DFT results

LiNbO3-type magnesium metastannate by DFT-r2SCAN → calculated minimum direct energy gap 3.307 eV
ScNaTe<sub>2</sub> in P6<sub>3</sub>/mmc by DFT (LDA) → calculated minimum direct energy gap 1.013 eV
In<sub>2</sub>AgTi<sub>2</sub>Zr in I4/mmm by DFT-r2SCAN → atomic volume 19.2 A^3/atom
Ti2Nb3N5 in P-6m2 by PET-OMat-S (machine-learned potential) → stiffness matrix element C44 154.1 GPa, isotropic Poisson ratio (VRH) 0.233, longitudinal sound velocity v<sub>l</sub> (polycrystalline) 8.800 km s⁻¹, transverse sound velocity v<sub>t</sub> of the polycrystalline aggregate 5.191 km s⁻¹, elastic-constant Debye temperature T<sub>D</sub> 778.6 K
CuInYMg in F-43m by DFT-PBEsol → bulk modulus 68 GPa
ordered Hf<sub>0.5</sub>Zr<sub>0.5</sub>Co<sub>2</sub> in F-43m by DFT (LDA) (remark: doubtful: it includes the strain energy of another functional's geometry) → formation energy -0.43 eV per atom
LaLuSeS in Cm by DFT-r2SCAN → atomic volume 23.7 A^3/atom
Y2PdGa in Amm2 by DFT-PBEsol (remark: without LO-TO splitting) → ω<sub>max</sub>(Γ) 192 cm^-1
Sr3Al2O6 in I4/mmm, +1.6% biaxial strain in the (001) plane by DFT-PBEsol → energy relative to the unstrained structure 5.815 meV per atom, ⟨σ<sub>∥</sub>⟩ (tension positive) 4.633 GPa
YLuV2Se8 in No. 82, (001) biaxial strain, ε = +0.75% by PET-MAD-S 1.6 (machine-learned potential) → atomic volume 24.8 A^3/atom
WHfTiO6 in P1 by DFT (LDA) (remark: doubtful: it includes the strain energy of another functional's geometry) → formation energy -2.72 eV per atom
Y2Sc2Si2N in I4/mmm by DFT-HSE06 → mean density of states in a window of roughly ±0.2 eV centred on E<sub>F</sub> 0.578 states/eV per atom